Computed values

crystal, symmetry, theory, remark, result
Ba2S3, "I41md, #109", r2SCAN+rVV10, -, bulk-to-shear modulus ratio 2.23; vl 3.82 km/s; transverse acoustic velocity 2.02 km/s; average sound velocity 2.26 km/s; θD 221 K; theoretical minimum κL 0.47 W/m-K
TiSeS, "R3m, #160", r2SCAN+rVV10, -, Ti 3d orbital occupancy per atom 2.6; barycentre of the filled part of the Ti 3d band referenced to the Fermi energy -3.27 eV; Se 4p orbital occupancy per atom 4.4; barycentre of the filled part of the Se 4p band referenced to the Fermi energy -2.84 eV; S 3p orbital occupancy per atom 4.6; barycentre of the filled part of the S 3p band referenced to the Fermi energy -3.44 eV
TbBiNi2O6, "R3, #146", r2SCAN+U, 4f levels left out, E above hull 34 meV/atom; ρ 8.05 g/cm^3; net moment of the non-4f electrons 0.00 μB per formula unit; formation enthalpy with spin-orbit coupling -1.810 eV/atom
SrAu2(SO4)4, "Fddd, #70", DFT (r2SCAN), -, mean atoms-in-molecules (AIM) basin volume for Sr 16.7 Å3; mean atoms-in-molecules (AIM) basin volume for Au 20.2 Å3; mean atoms-in-molecules (AIM) basin volume for S 3.6 Å3; mean atoms-in-molecules (AIM) basin volume for O 16.2 Å3
TbZnSn, P63/mmc, DFT (r2SCAN), -, unscreened free-carrier plasma energy ħω_p 2.32 eV; minimum unscreened plasma energy over polarizations 1.66 eV; lowest plasmon frequency 13.78 eV; opaque-surface solar absorptance α_sol 48 %; daylight transmittance of a 10 nm film 21 %; hyperbolic window width 0.04 eV
LaY2ScBi4, "P2/m, #10", r2SCAN+rVV10, -, modulus of the scandium nuclear quadrupole coupling e²Qq/h 1.17 MHz; maximum scandium nuclear quadrupole resonance (NQR) frequency 0.247 MHz
TlSbTeSe, R3m, r2SCAN+rVV10, -, cell volume per atom 30.8 A^3/atom
Ba7In2Se6F8, "C2/m, #12", DFT (r2SCAN), -, C44 20.9 GPa; C55 15.9 GPa; C66 23.1 GPa; C15 0.5 GPa; C25 -10.9 GPa; C35 6.7 GPa
Sc8Co2Bi, "C2/m, #12", DFT (r2SCAN), -, electronic density of states at the Fermi level N(EF) 0.75 per eV per atom
Rh3Pt4, "Immm, #71", DFT (r2SCAN), -, mean interband ε″ (800–2500 nm) 61
HgMn3O7, "R-3, #148", r2SCAN+U shifted to the HSE06 gap, -, static refractive index n(0) 2.37; electronic contribution to the dielectric constant 5.61; optical constant n at 589 nm 2.51; Δn(λ → ∞) 0.214; birefringence value (Δn) at λ = 589 nm 0.260; Abbe value 12
CrTi5(PO4)6, "P1, #1", r2SCAN+U, -, ΔEf -2.77 eV/atom
MnPd2Au, P4/mmm, DFT (r2SCAN), -, cell volume per atom 15.5 A^3/atom
Mn2TaGe, "I4/mmm, #139", DFT (r2SCAN), -, Mn 3d partial density of states at the Fermi level per eV per Mn atom 0.65; Ta 5d partial density of states at the Fermi level per eV per Ta atom 0.55; Ge 4s partial density of states at the Fermi level per eV per Ge atom 0.011; Ge 4p partial density of states at the Fermi level per eV per Ge atom 0.18
Tl3Pu2ZrS6, "C2/m, #12", r2SCAN+rVV10, -, main component Vzz of the EFG tensor at Zr 1.28 ×10²¹ V/m²; Zr-site field-gradient asymmetry parameter 0.01; modulus of the zirconium nuclear quadrupole coupling e²Qq/h 5.43 MHz; maximum zirconium nuclear quadrupole resonance (NQR) frequency 1.63 MHz
Ba2Pd2Ga, Fdd2, DFT (r2SCAN), -, ħω_p 2.27 eV; root-mean-square Fermi velocity 2.87 ×10⁵ m/s; interconnect figure of merit ρλ 30.1 ×10⁻¹⁶ Ω m²; lowest plasma frequency ωp 1.90 eV; largest principal plasma frequency 2.48 eV; resistivity–mean free path product along the best axis 25.2 ×10⁻¹⁶ Ω m²
C16H20N2O8, P-1, r2SCAN+rVV10, -, mean atoms-in-molecules (AIM) basin volume for C 9.0 Å3; mean atoms-in-molecules (AIM) basin volume for H 4.3 Å3; mean atoms-in-molecules (AIM) basin volume for O 15.4 Å3; mean atoms-in-molecules (AIM) basin volume for N 13.6 Å3
MoCo2Ir, "Cmcm, #63", DFT (r2SCAN), -, largest sphere-integrated spin magnetic moment 1.36 μ_B; energy of the most stable non-altermagnetic spin configuration with respect to the most stable altermagnetic one -115 meV per magnetic atom
TiVMnCo, "P4mm, #99", DFT (r2SCAN), -, unscreened free-carrier plasma energy ħω_p 3.67 eV; minimum unscreened plasma energy over polarizations 3.60 eV; lowest plasmon frequency 10.60 eV; opaque-surface solar absorptance α_sol 42 %; daylight transmittance of a 10 nm film 10 %; hyperbolic window width 0.00 eV
InSnF7, P21/c, DFT (r2SCAN), -, bulk-to-shear modulus ratio 1.55; vl 4.65 km/s; transverse acoustic velocity 2.74 km/s; average sound velocity 3.03 km/s; θD 381 K; theoretical minimum κL 1.0 W/m-K
Sc6In3Al, P21/m, DFT (r2SCAN), -, cell volume per atom 22.2 A^3/atom
LaIn2Ge, "P4mm, #99", DFT (r2SCAN), -, modulus of the indium nuclear quadrupole coupling e²Qq/h 108 MHz; maximum indium nuclear quadrupole resonance (NQR) frequency 16.6 MHz; main component Vzz of the EFG tensor at Ge 6.94 ×10²¹ V/m²; Ge-site field-gradient asymmetry parameter 0.00; modulus of the germanium nuclear quadrupole coupling e²Qq/h 32.9 MHz; maximum germanium nuclear quadrupole resonance (NQR) frequency 5.48 MHz
CuMgFeF6, P42nm, r2SCAN+U, -, mean atoms-in-molecules (AIM) basin volume for Cu 9.3 Å3; mean atoms-in-molecules (AIM) basin volume for Mg 4.5 Å3; mean atoms-in-molecules (AIM) basin volume for Fe 9.2 Å3; mean atoms-in-molecules (AIM) basin volume for F 13.3 Å3
HgMnCl6, R-3m, r2SCAN+U+rVV10, -, closest Mn–Cl contact distance 2.30 angstrom; closest Hg–Cl contact distance 2.67 angstrom